When WO3 (space group P4/nmm) is calculated with r²SCAN (remark: doubtful: it includes the strain energy of another functional's geometry), the E − E(Pbcm) is 8.60 meV per atom.